Crystal & Case & Functional & Remark & A$_{iso}$(⁶⁹Ga) [MHz] & Anisotropic part (A∥ − a$_{iso}$)/2 of the ⁶⁹Ga hyperfine interaction [MHz] \\
\hline
gallium(III) nitride & niobium substitutional on gallium ($\mathrm{Nb_{Ga}}$), charge +1, spin 1/2, about C1 symmetry, nucleus: Ga with 4 N at 1.93 to 1.98 Å, 3.16 Å from the atom with the most spin & HSE & the isotropic part lacks core polarization & 79.0 & 2.79 \\